Formula	Space group	System	Method	Remark	Result
magnesium germanium nitride (MgGeN2)	P3m1	-	r²SCAN	doubtful	mean electronic relative permittivity 5.429; long-wavelength refractive index (mean over directions) 2.330
Ta3Ti3C4N2	P4mm	[110], [001] shear strain component = +1.2%	GGA-PBE	-	density of states within about 0.4 eV of the Fermi level 0.358 states/eV per atom; energy relative to the unstrained cell 0.821 meV/atom; shear stress 2.034 GPa
MoTa	Cmmm	-	GGA-PBEsol	-	density 14.06 g/cm³; mean distance to the nearest neighbour 2.733 Å; lattice constant a 3.196 Å; lattice constant b 4.616 Å; lattice constant c 4.433 Å; mean distance from the Ta site to its 8 nearest neighbours 2.770 Å
InGaAl4N6	Cm	-	PET-MAD-S 1.6 (machine-learned potential)	-	shear modulus (Hill average) 109.2 GPa; Young's modulus (Hill average) 275.3 GPa; Poisson's ratio (Hill average) 0.260; Vickers hardness (empirical estimate) 16.49 GPa; longitudinal speed of sound in a polycrystal 8.581 km/s; transverse speed of sound in a polycrystal 4.885 km/s
Zr3HfO8	P-4m2	(110)-plane biaxial strain: -0.8%	GGA-PBEsol	-	lattice constant a 3.571 Å; lattice constant c 10.26 Å; density 7.366 g/cm³; mean distance to the nearest neighbour 2.073 Å; shortest distance from Zr to its first shell of neighbours 2.074 Å; longest distance from Zr to its first shell of neighbours 2.075 Å
TaRu2Al	P4/mmm	+5.4% shear strain between [100] and [001]	vdW-DF-C09	-	calculated band gap 0.00 eV
SnNi2Sc2S	R3m	(0001)-plane biaxial strain: -2%	GGA-PBEsol	-	lattice constant a 4.078 Å; lattice constant c 20.48 Å; density 6.050 g/cm³; mean distance to the nearest neighbour 2.439 Å; shortest distance from S to its first shell of neighbours 2.353 Å; longest distance from S to its first shell of neighbours 2.950 Å
PZT 50/50 (Pb2ZrTiO6)	Pmm2	initial symmetry Pmm2	GGA-PBEsol	-	calculated smallest direct gap 2.225 eV
NbSn2VSe8	P2/m	-	PBE+D3(BJ)	-	volume 23.0 Å³/atom
Ba2TiSnO6	Amm2	-	MACE-MPA-0 (machine-learned potential)	-	volume 14.1 Å³/atom
WFe2Al	Fm-3m	on the lattice of NbFe2Al	MACE-MPA-0 (machine-learned potential)	-	bulk modulus 175 GPa
GeSiO4	F-43m	-	rSCAN	-	calculated band gap 4.99 eV
ZnMgPI	P3m1	-	GW (G0W0 from PBE)	-	calculated band gap 1.95 eV
WTiCSi	R3m	-	PW91	-	density of states within about 0.2 eV of the Fermi level 0.719 states/eV per atom; mean Fermi velocity 3.756 10⁵ m/s
manganese monosulfide (MnS)	-	2D sheet	GGA-PBEsol	-	net moment 0.56 μB/atom
BeBrCl	Ima2	+1% uniaxial strain along [001]	r2SCAN+D3(BJ)	-	lattice constant a 5.355 Å; lattice constant b 5.381 Å; lattice constant c 10.13 Å; density 2.829 g/cm³; mean distance to the nearest neighbour 2.080 Å; shortest distance from Cl to its first shell of neighbours 2.025 Å
cesium chloride (CsCl)	Pm-3m	(110)-plane biaxial strain: -4.5%	DFT-LDA	-	energy relative to the unstrained cell 24.98 meV/atom; mean in-plane stress, positive in tension -3.136 GPa
Ti3Pt3GeSi2	P-6	on the lattice of Ti3Co3GeSi2	r²SCAN	-	density of states within about 0.2 eV of the Fermi level 0.477 states/eV per atom
Zn6PAs3	R-3m	-	GGA-PBEsol	doubtful	density of states within about 0.2 eV of the Fermi level 0.192 states/eV per atom
Sn3Ni4Si	Pm	-	r²SCAN	-	volume 15.6 Å³/atom
Pb2OS	P-4m2	-	GLLB-SC	-	mean electron mass 0.21 m_e
VNb3Se8	P3m1	-	RPBE	-	density of states within about 0.4 eV of the Fermi level 0.645 states/eV per atom; spin polarisation near the Fermi level -8.85 %; largest spin moment on one atom 0.946 μB
HgCdBr4	-	2D sheet, using the CdHgCl4 cell parameters	HSE	-	calculated band gap 3.27 eV
CsGeClI2	Pmmm	-	PET-OMAD-S (machine-learned potential)	-	bulk modulus 21 GPa